- Nb2CSi (Pmmn, #59): PBE lattice parameter a 3.120 Å, lattice parameter b 4.780 Å, c 7.638 Å, density 6.587 g cm⁻³, average nearest-neighbor distance 2.249 Å, minimum first-shell coordination distance d_min of Nb 2.121 Å